First-principles data

[r2SCAN meta-GGA] glassy InGaZnO₄, Zn atom (neighbours O at 1.87, 1.89 and 1.90 Å; nearest metal In at 2.99 Å; 2.36 Å from the defect) at an O vacancy holding one H (charge 0; as H on metal; the missing O was bonded to 2 In and 1 Zn; nearest metals In at 1.9 Å, In at 2.2 Å, Zn at 2.4 Å, Ga at 3.4 Å and Ga at 3.6 Å) (remark: a learned potential made the glass; it may ionize in a larger cell; this form is never the stable one in HSE06): Ns↑ − Ns↓ in the atom's PAW sphere = 0.012 electrons, p-orbital spin population in the atom's PAW sphere = 0.018 electrons, d contribution to the atomic spin moment inside the PAW sphere = 0.013 electrons
[r2SCAN meta-GGA] amorphous In-Zn oxide (In:Zn = 1:2), O atom (neighbours Zn at 1.97 Å (which has 4 O), Zn at 2.01 Å (3 O), In at 2.21 Å (5 O), In at 2.27 Å (6 O); 3.26 Å from the defect) at an O vacancy (charge +1; the missing O was bonded to 3 Zn; nearest metals Zn at 1.7 Å, Zn at 1.8 Å, Zn at 2.1 Å, Zn at 2.9 Å and Zn at 3.2 Å) (remark: a learned potential made the glass; it may ionize in a larger cell; this form is never the stable one in HSE06): Ns↑ − Ns↓ in the atom's PAW sphere = 0.006 electrons, p-orbital spin population in the atom's PAW sphere = 0.042 electrons
[HSE06 on r2SCAN geometries] amorphous Ga-Zn-O with Ga:Zn = 1:1, Ga atom (neighbours O at 1.81, 1.81, 1.86 and 1.92 Å; nearest metal Zn at 2.95 Å; 4.54 Å from the defect) at an O vacancy (charge +1; the missing O was bonded to 2 Ga and 1 Zn; nearest metals Ga at 1.7 Å, Ga at 1.9 Å, Zn at 2.6 Å, Zn at 2.8 Å and Ga at 3.3 Å) (remark: a learned potential made the glass; it may ionize in a larger cell; this form is never the stable one in HSE06): Ns↑ − Ns↓ in the atom's PAW sphere = 0.004 electrons, p-orbital spin population in the atom's PAW sphere = 0.005 electrons, d contribution to the atomic spin moment inside the PAW sphere = 0.001 electrons
[HSE06 on r2SCAN geometries] amorphous phase of In-Ga-Zn-O with 1:2:1 cation stoichiometry, Zn atom (neighbours O at 1.87, 1.93 and 1.93 Å; nearest metal Ga at 3.13 Å; 2.02 Å from the defect) at an O vacancy holding two H (charge +1; as H2; the missing O was bonded to 1 In, 1 Ga and 1 Zn; nearest metals Ga at 2.0 Å, Zn at 2.0 Å, In at 2.9 Å, Ga at 3.1 Å and Ga at 3.2 Å) (remark: a learned potential made the glass; this form is never the stable one in HSE06): Ns↑ − Ns↓ in the atom's PAW sphere = 0.019 electrons, p-orbital spin population in the atom's PAW sphere = 0.027 electrons, d contribution to the atomic spin moment inside the PAW sphere = 0.010 electrons
[LAK on r2SCAN geometries] amorphous Ga-Zn-O with Ga:Zn = 1:5, Zn atom (neighbours O at 1.91, 1.93 and 1.93 Å; nearest metal Zn at 2.95 Å; 1.92 Å from the defect) at an O vacancy (charge +1; the missing O was bonded to 4 Zn; nearest metals Zn at 1.7 Å, Zn at 1.9 Å, Zn at 2.1 Å, Zn at 2.5 Å and Zn at 3.4 Å) (remark: a learned potential made the glass; this form is never the stable one in HSE06): Ns↑ − Ns↓ in the atom's PAW sphere = 0.004 electrons, p-orbital spin population in the atom's PAW sphere = 0.016 electrons, d contribution to the atomic spin moment inside the PAW sphere = 0.012 electrons
[HSE06 on r2SCAN geometries] amorphous In-Ga-Zn oxide (In:Ga:Zn = 1:1:2), In atom (neighbours O at 2.06, 2.08, 2.19 and 2.26 Å; H at 1.81 Å; nearest metal Zn at 2.85 Å; 1.81 Å from the defect) at an O vacancy holding two H (charge +1; as two H on metals; the missing O was bonded to 1 In and 3 Zn; nearest metals Zn at 1.8 Å, Zn at 2.1 Å, In at 2.1 Å, Zn at 2.6 Å and Zn at 3.5 Å) (remark: a learned potential made the glass; this form is never the stable one in HSE06): Ns↑ − Ns↓ in the atom's PAW sphere = 0.010 electrons, p-orbital spin population in the atom's PAW sphere = 0.024 electrons, d contribution to the atomic spin moment inside the PAW sphere = 0.012 electrons
[HSE06 on r2SCAN geometries] amorphous phase of In-Ga-Zn-O with 1:1:4 cation stoichiometry, O atom (neighbours Ga at 1.84 Å (which has 4 O), Zn at 1.93 Å (4 O), In at 2.14 Å (5 O); H at 2.13 Å; 2.13 Å from the defect) at an O vacancy holding two H (charge +1; as two H on metals; the missing O was bonded to 2 In and 2 Zn; nearest metals Zn at 2.0 Å, In at 2.0 Å, Zn at 2.2 Å, In at 2.9 Å and Ga at 3.0 Å) (remark: a learned potential made the glass; the structure isn't a minimum in HSE06; this form is never the stable one in HSE06): Ns↑ − Ns↓ in the atom's PAW sphere = 0.005 electrons, p-orbital spin population in the atom's PAW sphere = 0.105 electrons
[r2SCAN meta-GGA] amorphous Ga-Zn-O with Ga:Zn = 5:1, O atom (neighbours Ga at 1.89 Å (which has 3 O), Ga at 1.95 Å (4 O), Ga at 1.97 Å (6 O), Zn at 2.04 Å (4 O); 2.46 Å from the defect) at an O vacancy (charge +1; the missing O was bonded to 3 Ga and 1 Zn; nearest metals Ga at 1.7 Å, Ga at 2.1 Å, Ga at 2.1 Å, Zn at 2.7 Å and Ga at 3.5 Å) (remark: a learned potential made the glass; this form is never the stable one in HSE06): Ns↑ − Ns↓ in the atom's PAW sphere = 0.006 electrons, p-orbital spin population in the atom's PAW sphere = 0.050 electrons